Simulation summary

Crystal & Case & Theory & Remark & Distance from Si to its nearest bonded Ni neighbour [Å] & max. Si-Ni bond distance [Å] & d(Si–Si) [Å] & Si(surface)-Cl(adsorbate) bond distance [Å] \\
\hline
bare NiSi(010), in the setting Pnma, whose b is the shortest axis & surface Si atom (bonded to 4 Ni and Si, and to Cl of the adsorbate; 0.1 Å above the adsorbate-free surface's top heavy atom) beside adsorbed atomic Cl, coverage 0.89 per nm² & r2SCAN+rVV10 & the thin slab distorts; the surface is metastable, as it has a lower form & 2.26 & 2.44 & 2.48 & 2.09 \\